Simulation summary

HfCrRuGa in F-43m, #216 | r²SCAN | elastic constant (C11) 264 GPa | elastic constant (C12) 125 GPa | elastic constant (C44) 118 GPa
BaTi(AsO4)2 in P-3, #147 | r²SCAN | elastic constant (C15) 1.8 GPa
MnF3 in P-1 | r²SCAN+U | elastic constant (C11) 52.4 GPa | elastic constant (C12) 30.4 GPa | elastic constant (C13) -20.3 GPa | elastic constant (C22) 76.7 GPa | elastic constant (C23) -2.5 GPa | elastic constant (C33) 103 GPa
Zr2TiIr9 in P4/mmm, #123 | r²SCAN | elastic constant (C11) 449 GPa | elastic constant (C12) 224 GPa | elastic constant (C13) 223 GPa | elastic constant (C33) 450 GPa | elastic constant (C44) 219 GPa | elastic constant (C66) 222 GPa
K2B12F12 in C2/c, #15 | r²SCAN | elastic constant (C46) -1.6 GPa
C4H2N5O6Rb in Pc | r²SCAN+rVV10 | elastic constant (C11) 27.5 GPa | elastic constant (C12) 22.3 GPa | elastic constant (C13) 14.1 GPa | elastic constant (C22) 34.9 GPa | elastic constant (C23) 18.0 GPa | elastic constant (C33) 51.9 GPa
LiRh2Si2 in P4/mbm, #127 | r²SCAN | elastic constant (C11) 260 GPa | elastic constant (C12) 148 GPa | elastic constant (C13) 102 GPa | elastic constant (C33) 410 GPa | elastic constant (C44) 65.8 GPa | elastic constant (C66) 75.2 GPa
KLiYF5 in P21/c, #14 | r²SCAN | elastic constant (C11) 90.9 GPa | elastic constant (C12) 37.1 GPa | elastic constant (C13) 48.5 GPa | elastic constant (C22) 82.8 GPa | elastic constant (C23) 32.6 GPa | elastic constant (C33) 104 GPa
Mg6In5Al in Immm, #71 | r²SCAN | elastic constant (C11) 85.5 GPa | elastic constant (C12) 32.2 GPa | elastic constant (C13) 28.7 GPa | elastic constant (C22) 88.5 GPa | elastic constant (C23) 32.2 GPa | elastic constant (C33) 83.1 GPa
Ho2Rh3Sn5 in Cmc21 | r²SCAN | elastic constant (C11) 182 GPa | elastic constant (C12) 84.2 GPa | elastic constant (C13) 96.5 GPa | elastic constant (C22) 174 GPa | elastic constant (C23) 68.6 GPa | elastic constant (C33) 159 GPa
Mg2Cu3Al in P63/mmc, #194 | r²SCAN | elastic constant (C11) 188 GPa | elastic constant (C12) 53.9 GPa | elastic constant (C13) 53.6 GPa | elastic constant (C33) 191 GPa | elastic constant (C44) 52.8 GPa
CsLu(SeO4)2 in P-3, #147 | r²SCAN | elastic constant (C11) 39.2 GPa | elastic constant (C12) 1.1 GPa | elastic constant (C13) 11.0 GPa | elastic constant (C33) 22.3 GPa | elastic constant (C44) 15.1 GPa | elastic constant (C14) 0.9 GPa